tetragonal Zn8Ga4TaSb3N16 (space group #81); r²SCAN (remark: with spin-orbit coupling); formation energy with respect to competing phases: 31 meV per atom
triclinic Sr6CrTi5IrV11O48 (space group #1); r²SCAN; formation energy with respect to competing phases: 12 meV per atom
orthorhombic Nb2WRe5N12 (space group #38); r²SCAN; formation energy with respect to competing phases: 19 meV per atom; Fermi-level density of states: 0.34 per eV per atom
tetragonal HfPt6Ag (space group #123); r²SCAN; formation energy with respect to competing phases: 16 meV per atom
tetragonal Ga2Te3 (space group #136); r²SCAN+rVV10; formation energy with respect to competing phases: 32 meV per atom
monoclinic Li4Sc3Zr7Ir8Cu3Sn6Sb4 (space group #6); r²SCAN; formation energy with respect to competing phases: 39 meV per atom
orthorhombic V4TcRu (space group #65); r²SCAN; formation energy with respect to competing phases: -10 meV per atom; Fermi-level density of states: 0.59 per eV per atom
Hf10Ta2Be4HgSi8Te4 (space group C2/m); r²SCAN+rVV10 (remark: with spin-orbit coupling); formation energy with respect to competing phases: 61 meV per atom
Mn3FeCo4Sb2 (space group I4/mmm); r²SCAN; formation energy with respect to competing phases: 21 meV per atom; Fermi-level density of states: 0.42 per eV per atom
rhombohedral Mn5O8 (space group #166); r²SCAN+U; formation energy with respect to competing phases: 4 meV per atom
Fe2Co3Al (space group P-3m1); r²SCAN; formation energy with respect to competing phases: -1 meV per atom; Fermi-level density of states: 0.15 per eV per atom
cubic OsTeSe (space group #198); r²SCAN+rVV10; formation energy with respect to competing phases: 20 meV per atom
ScCoSi (space group P4/nmm); r²SCAN; formation energy with respect to competing phases: 40 meV per atom; Fermi-level density of states: 0.52 per eV per atom
orthorhombic Fe9Al2B9 (space group #63); r²SCAN; formation energy with respect to competing phases: 4 meV per atom; Fermi-level density of states: 0.31 per eV per atom
cubic BaO (space group #216); r²SCAN; formation energy with respect to competing phases: 95 meV per atom
MnIn17Ga18As35Se (space group Pm); r²SCAN+rVV10; formation energy with respect to competing phases: 31 meV per atom
Mn2GeSi4O12 (space group P-1); r²SCAN+U+rVV10; formation energy with respect to competing phases: 51 meV per atom
tetragonal Sc2Co5NiB (space group #107); r²SCAN; formation energy with respect to competing phases: 87 meV per atom; Fermi-level density of states: 0.61 per eV per atom
NaLiCd2Al2F12 (space group P312); r²SCAN+rVV10; formation energy with respect to competing phases: 41 meV per atom
triclinic AgSc15O16(SeO3)8 (space group #1); r²SCAN; formation energy with respect to competing phases: 27 meV per atom; energy of cohesion: 5.66 eV per atom
rhombohedral Ti9Be4C9 (space group #166); r²SCAN; formation energy with respect to competing phases: -14 meV per atom; energy of cohesion: 6.55 eV per atom; Fermi-level density of states: 0.11 per eV per atom
hexagonal TaNbV16N18 (space group #187); r²SCAN; formation energy with respect to competing phases: 25 meV per atom
tetragonal EuRhAsF (space group #129); r²SCAN; formation energy with respect to competing phases: -52 meV per atom; Fermi-level density of states: 0.46 per eV per atom
CsRbPdTeO5 (space group Pmmn); r²SCAN (remark: with spin-orbit coupling); formation energy with respect to competing phases: 41 meV per atom